Computed values

[DFT (PBE)] NiPdPt2Co4O8 (C2/m): mean distance from Pd to its 2 nearest neighbours = 2.004 Å, mean distance from Ni to its 2 nearest neighbours = 1.920 Å